{"compound": "Sr2Rh5Zn5", "space_group": "Pmmm", "method": "DFT-r2SCAN", "density of states within about 0.4 eV of the Fermi level [states/eV per atom]": 0.561}
{"compound": "B1 TaC", "system": "zinc at the tantalum position (Zn_Ta), 1 in every 27 substituted", "method": "DFT-HSE06", "density of states within about 0.4 eV of the Fermi level [states/eV per atom]": 0.230}